Calculated properties

At the HSE level, Ga substituting for Si in SiO2 (Pnnm) (1 in 16) shows a calculated largest energy gap near the Fermi level of 5.010 eV, a calculated E_gap (HOMO-LUMO) of 2.059 eV, a net spin magnetisation per cell of 1 μB and a largest on-site spin moment of 0.428 μB. As measured, undoped SiO2 (α-quartz, P3121) has a band gap of 8.9 eV.